Calculated properties

Q: What does r2SCAN give for Pa$_{5}$Si$_{3}$ in P6$_{3}$/mcm, #193?
A: The average volume per atom is 22.9 Å3/atom.